DFT results

When undoped SiO2 (quartz, P3121) is measured, the band gap is 9.0 eV (approximate). A neutral O vacancy (site 3 of 3) in SiO2 (space group Ima2) (36-atom cell) was studied in LAK, where its theoretical largest energy gap near the Fermi level equals 5.728 eV and its theoretical HOMO-LUMO gap equals 5.728 eV.

Within PBEsol0, a chlorine dopant on an oxygen site (Cl<sub>O</sub>) in YAgO<sub>2</sub> (space group P6<sub>3</sub>/mmc, hexagonal) (1 in 16) is found to have a theoretical largest energy gap near the Fermi level of 2.775 eV and a theoretical HOMO-LUMO gap of 0.000 eV.

Experimentally, undoped AlN (2H, P63mc) has a band gap of 6.2 eV (direct). The neutral nitrogen vacancy (V<sub>N</sub>) in 2H-AlN (under +1% of biaxial strain in the (0001) plane, 36-atom cell) was studied in HSE06+D3(BJ)-ATM, where its theoretical largest energy gap near the Fermi level equals 3.723 eV and its theoretical HOMO-LUMO gap equals 0.000 eV.

Within HSE06+D3(BJ), SnSi4C5 (space group I-4) is found to have a theoretical largest energy gap near the Fermi level of 2.497 eV and a theoretical HOMO-LUMO gap of 2.497 eV.

ordered W<sub>0.5</sub>Mo<sub>0.5</sub>Se<sub>1.5</sub>Te<sub>0.5</sub> (space group P3m1, trigonal) was studied in HSE06, where its theoretical largest energy gap near the Fermi level equals 1.116 eV and its theoretical HOMO-LUMO gap equals 1.116 eV.

Within HSE06@PBE, an aluminum dopant on a gallium site (Al<sub>Ga</sub>) (next to 4 P) in Ga<sub>3</sub>P<sub>2</sub>As (space group P3m1, trigonal) (1 in 12) is found to have a theoretical largest energy gap near the Fermi level of 2.031 eV and a theoretical HOMO-LUMO gap of 2.031 eV.

Sr substituting for Rb in cubic perovskite RbMgF3 (space group Pm-3m) (25% Sr) was studied in r²SCAN, where its theoretical largest energy gap near the Fermi level equals 7.631 eV and its theoretical HOMO-LUMO gap equals 0.000 eV.

Within SCAN, Co<sub>3</sub>O<sub>4</sub> (space group I4<sub>1</sub>/amd, tetragonal) is found to have a theoretical largest energy gap near the Fermi level of 1.442 eV and a theoretical HOMO-LUMO gap of 1.442 eV.